DFT results

At the r²SCAN level, O4VZn2 (space group P4122) shows a B0 of 180 GPa.